Computed values

compound; space group; case; method; remark; result
orthorhombic NbYO4; Cmmm, No. 65; -; r2SCAN+D3(BJ); -; hole effective mass mh* harmonically averaged over directions 2.249 m0
orthorhombic InScMgS4; Imma, No. 74; -; DFT-LDA; -; conduction-band effective mass 0.16 m0
trigonal BiCdInBr6; P312, No. 149; -; HSE06 hybrid DFT; -; mean atomic volume 38 A^3/atom
tetragonal Pb2AcAgSe4; I4/mmm, No. 139; lattice fixed to that of NaAcPb2Se4; r2SCAN meta-GGA; without LO-TO splitting; top zone-centre optical mode 153 cm-1
Mg2CdZnTe4; P-4m2; +3% biaxial strain in the (110) plane, other dimensions held; SCAN; -; computed bandgap energy 1.6 eV
tetragonal Sr2TeF2; I4/mmm, No. 139; -; HSE06+BSE; -; "lowest direct exciton binding energy 0.515 eV; E_opt (first bright exciton) 2.870 eV; RI at 589 nm (incl. excitons) 2.377"
tetragonal Al2ScN3; I-4m2, No. 119; under 2.5 GPa; HSE06 hybrid DFT; -; computed smallest direct gap 3.635 eV
tetragonal InScLa; P4/nmm, No. 129; -; HSE06 hybrid DFT; doubtful: it includes the strain energy of another functional's geometry; formation enthalpy -0.4 eV per atom